| Formula | Space group | Case | Theory | Bulk modulus B [GPa] |
|---|---|---|---|---|
| BeB₂N₂ | R3̄m, no. 166 | - | r²SCAN | 301 |
| Hg₃Cd₄Te₆I₂ | P3m1, no. 156 | - | r2SCAN+rVV10 | 28 |
| YCu₃Ru₄O₁₂ (yttrium copper ruthenium oxide) | Im3̄, no. 204 | - | r2SCAN+U | 240 |
| Cr₂C (chromium carbide) | P3̄m1, no. 164 | - | r²SCAN | 147 |
| HfNb2C3 | C2/m | no spin | r²SCAN | 291 |
| Li₃Fe₄As₄ (lithium iron arsenide) | P4mm, no. 99 | - | r²SCAN | 47 |
| NiMo₂O₆ (nickel molybdenum oxide) | Pbcn, no. 60 | - | r2SCAN+U | 182 |
| BiRuO₄ (bismuth ruthenium oxide) | P2/c, no. 13 | - | r²SCAN | 138 |
| Ca₈FeBi₃ON₂ | P4/mmm, no. 123 | - | r2SCAN+rVV10 | 58 |
| Bi₂Mn₃O₉ (bismuth manganese oxide) | I23, no. 197 | - | r2SCAN+U | 114 |
| MgTi₃C₂ (magnesium titanium carbide) | P6₃/mmc, no. 194 | - | r²SCAN | 127 |
| intermetallic K₂CuBi | Cmcm, no. 63 | - | r²SCAN | 18 |
| PtGeTe | Pca21 | - | r2SCAN+rVV10 | 125 |
| Li₅MgNi₂ScIrO₁₀ | C2, no. 5 | - | r²SCAN | 124 |
| FeSbO₃ | R3m, no. 160 | - | r2SCAN+U+rVV10 | 102 |
| BaNb₅O₈ (barium niobium oxide) | P4/m, no. 83 | - | r²SCAN | 187 |
| Fe₂CrVO₆ (iron chromium vanadium oxide) | R3, no. 146 | - | r2SCAN+U | 220 |
| intermetallic VRh₂ | Immm, no. 71 | - | r²SCAN | 258 |
| BeAl2SiP4 | I-4 | - | r²SCAN | 94 |
| intermetallic Fe₃Pd₄Al₈ | Pm3̄m, no. 221 | - | r²SCAN | 139 |
| FeF₄ (iron fluoride) | P2₁/c, no. 14 | - | r²SCAN | 20 |
| CoNiB | Pnma | - | r²SCAN | 263 |
| intermetallic Fe₅Sn | P3̄m1, no. 164 | - | r²SCAN | 147 |
| LiTi4V3N8 | R-3m | - | r²SCAN | 250 |
| CrCoSi (chromium cobalt silicide) | Pnma, no. 62 | - | r²SCAN | 169 |
| Zn6Fe10S21 | P1 | - | r²SCAN | 36 |
| Sc₂BiTe (scandium bismuth telluride) | P6₃/mmc, no. 194 | - | r²SCAN | 66 |
| VMo₃N₄ (vanadium molybdenum nitride) | P6₃mc, no. 186 | - | PBEsol | 364 |
| intermetallic Nb₂CoPd₅ | P4̄m2, no. 115 | - | r²SCAN | 206 |
| KMnTe2 | I-4m2 | - | r²SCAN | 24 |
| Pa₂ZnSi₂ (protactinium zinc silicide) | P4/mbm, no. 127 | - | r²SCAN | 114 |
| intermetallic IrBeAl | I4mm, no. 107 | - | r²SCAN | 203 |